| Compound | Symmetry | Case | Theory | Remark | Result |
|---|---|---|---|---|---|
| Ta5Nb2 intermetallic | - | (101)-oriented film, ~10 Å thick ({710} of the parent cubic lattice) | SOGGA | - | DOS near E_F (about ±0.2 eV) 1.061 states/eV per atom |
| V5W4Ru intermetallic | #123 | (101) surface, 8.9 Å slab | HSE12s+SOC | - | DOS near E_F (about ±0.2 eV) 0.535 states/eV per atom |
| TaW4 intermetallic | #87 | (100) surface, 14.2 Å slab | LDA | - | DOS near E_F (about ±0.2 eV) 0.652 states/eV per atom |
| ordered Hf0.8Ti0.2C | #87 | (100) surface, 14.4 Å slab | PBEsol | doubtful | DOS near E_F (about ±0.2 eV) 0.152 states/eV per atom |
| Ta5W4Cu | P4/mmm | - | r2SCAN+SOC | - | DOS near E_F (about ±0.2 eV) 0.796 states/eV per atom |
| CaCu2Al intermetallic | #160 | (11-20) surface, 4.2 Å slab | PBEsol | - | DOS near E_F (about ±0.2 eV) 0.825 states/eV per atom |
| HfCu2 intermetallic | #191 | (10-11) surface, 11.2 Å slab | r2SCAN | - | DOS near E_F (about ±0.2 eV) 0.633 states/eV per atom |
| NiCu2Al intermetallic | #139 | (100) surface, 5.3 Å slab | AM05 | - | DOS near E_F (about ±0.2 eV) 0.442 states/eV per atom |
| Ni5SnSe2 (nickel tin selenide) | #139 | free-standing 2D crystal, 1 monolayer | r2SCAN+rVV10 | - | DOS near E_F (about ±0.2 eV) 0.589 states/eV per atom |
| Sc4Pd2Ag intermetallic | - | (0001)-oriented film, thickness ≈ 15 Å, indices referred to the ordered cell | HSE06 | - | DOS near E_F (about ±0.2 eV) 0.680 states/eV per atom |
| Mg4IrCu2 intermetallic | #166 | (0001) surface, 21.1 Å slab | r2SCAN | - | DOS near E_F (about ±0.2 eV) 0.484 states/eV per atom |
| Cr2Rh5 intermetallic | #15 | (001) surface, 10.1 Å slab | r2SCAN | doubtful | DOS near E_F (about ±0.2 eV) 1.057 states/eV per atom; spin polarization near E_F 36.51 %; largest local spin magnetic moment μ_spin 3.416 μ_B |
| ScCoCuIn intermetallic | #216 | (110) surface, 6.6 Å slab | N12 | - | DOS near E_F (about ±0.2 eV) 0.802 states/eV per atom; largest local spin magnetic moment μ_spin 0.019 μ_B |
| La2Y3 intermetallic | #166 | (10-11) surface, 9.3 Å slab | r2SCAN | - | DOS near E_F (about ±0.2 eV) 1.664 states/eV per atom |
| Hf2Nb2C3 | C2/m | - | OFR2 | - | DOS near E_F (about ±0.2 eV) 0.311 states/eV per atom |
| SrAgBi intermetallic | #166 | (11-20) surface, 7.5 Å slab | HSE06 | - | DOS near E_F (about ±0.2 eV) 0.184 states/eV per atom |
| Sc2S (scandium sulfide) | #194 | (10-10) surface, 14.8 Å slab | HSE06 | - | DOS near E_F (about ±0.2 eV) 0.711 states/eV per atom |
| Ta3Nb2W5 | P2/m | (110) surface, 9.5 Å film | r2SCAN | doubtful | DOS near E_F (about ±0.2 eV) 0.778 states/eV per atom |
| V3Au2 | I4/mmm | (110) surface, 8.6 Å film | TM | - | DOS near E_F (about ±0.2 eV) 0.792 states/eV per atom |
| FeCo3 intermetallic | #139 | (100) surface, 7.0 Å slab | r2SCAN | - | DOS near E_F (about ±0.2 eV) 0.689 states/eV per atom; spin polarization near E_F -62.96 %; largest local spin magnetic moment μ_spin 3.165 μ_B |
| Ti2MoGe2 (titanium molybdenum germanide) | #127 | - | PBEsol | - | DOS near E_F (about ±0.2 eV) 0.394 states/eV per atom; shear modulus (VRH average) 90.95 GPa; VRH-averaged elastic modulus E 231.9 GPa; C11 278.9 GPa; C12 186.7 GPa; C13 101.1 GPa |
| Sc4CN | #12 | - | HSE06 | - | DOS near E_F (about ±0.2 eV) 0.377 states/eV per atom |
| BaCuSe2 | - | (001) film, about 9 Å thick (on the ordered crystal's own axes) | r2SCAN | - | DOS near E_F (about ±0.2 eV) 0.309 states/eV per atom |
| HfAsP | #129 | (100) surface, 14.3 Å slab | r2SCAN | - | DOS near E_F (about ±0.2 eV) 0.303 states/eV per atom |